r2SCAN+rVV10 gives (001)-oriented tetragonal P4mm BaTiO3 sandwiched between SrO-terminated SrRuO3(001) (bottom) and Pd(001) (top), with the electrodes shorted (17 cation planes thick, ending in TiO2, cubic perovskite SrRuO3 and fcc Pd strained to fit the film, abrupt single-domain model) (remark: not checked against measurements) a lower principal strain of the bottom electrode to fit the film (positive if tensile) of 1.2 %, a higher principal strain of the bottom electrode to fit the film (positive if tensile) of 1.2 %, a lower principal strain of the top electrode to fit the film (positive if tensile) of 1.7 % and a higher principal strain of the top electrode to fit the film (positive if tensile) of 1.7 %.